First-principles data

Within r2SCAN+rVV10, C12H13CuNO3 (P-1) is found to have a Bader volume averaged over N sites of 13.6 Å³, a Bader volume averaged over H sites of 6.6 Å³, a Bader volume averaged over Cu sites of 10.6 Å³, a Bader volume averaged over C sites of 10.3 Å³ and a Bader volume averaged over O sites of 14.4 Å³.

Hf3Zn7Al2 (R-3m) was studied in r2SCAN, where its Bader volume averaged over Hf sites equals 17.1 Å³, its Bader volume averaged over Zn sites equals 16.1 Å³ and its Bader volume averaged over Al sites equals 12.8 Å³.

Within r2SCAN, Cr2AlC (R3m) is found to have a Bader volume averaged over Cr sites of 11.2 Å³, a Bader volume averaged over Al sites of 13.2 Å³ and a Bader volume averaged over C sites of 9.4 Å³.

SrNi5Si2 (Immm) was studied in r2SCAN, where its Bader volume averaged over Sr sites equals 16.5 Å³, its Bader volume averaged over Ni sites equals 13.9 Å³ and its Bader volume averaged over Si sites equals 12.8 Å³.

Within r2SCAN+U, MnTe2O5 (P42/nbc) is found to have a Bader volume averaged over Mn sites of 10.0 Å³, a Bader volume averaged over Te sites of 20.9 Å³ and a Bader volume averaged over O sites of 14.2 Å³.

Within r2SCAN+rVV10, C18H22NiO14 (P-1) is found to have a Bader volume averaged over Ni sites of 8.8 Å³, a Bader volume averaged over H sites of 4.1 Å³, a Bader volume averaged over C sites of 8.7 Å³ and a Bader volume averaged over O sites of 15.5 Å³.

ordered Ba0.5Sr0.5AuSb (P-3m1) was studied in r2SCAN+rVV10, where its Bader volume averaged over Ba sites equals 27.5 Å³, its Bader volume averaged over Sr sites equals 19.4 Å³, its Bader volume averaged over Au sites equals 30.0 Å³ and its Bader volume averaged over Sb sites equals 33.8 Å³.

Within r2SCAN+rVV10, BaEuI4 (C2/c) is found to have a Bader volume averaged over Ba sites of 29.0 Å³, a Bader volume averaged over Eu sites of 22.9 Å³ and a Bader volume averaged over I sites of 53.4 Å³.

Within r2SCAN, CaFeIn5 (P4/mmm) is found to have a Bader volume averaged over Ca sites of 14.2 Å³, a Bader volume averaged over Fe sites of 16.1 Å³ and a Bader volume averaged over In sites of 26.9 Å³.

Within r2SCAN+rVV10, C8H13Cl2N5O4Zn (P-1) is found to have a Bader volume averaged over Zn sites of 11.6 Å³, a Bader volume averaged over C sites of 6.8 Å³, a Bader volume averaged over O sites of 16.0 Å³, a Bader volume averaged over N sites of 13.9 Å³, a Bader volume averaged over H sites of 4.4 Å³ and a Bader volume averaged over Cl sites of 34.9 Å³.

Within r2SCAN+rVV10, (NO2)OsF6 (Cmmm) is found to have a Bader volume averaged over Os sites of 10.3 Å³, a Bader volume averaged over N sites of 6.1 Å³, a Bader volume averaged over O sites of 12.5 Å³ and a Bader volume averaged over F sites of 14.1 Å³.

Within r2SCAN, Y2MnRu3 (R-3m) is found to have a Bader volume averaged over Y sites of 14.8 Å³, a Bader volume averaged over Mn sites of 14.4 Å³ and a Bader volume averaged over Ru sites of 21.0 Å³.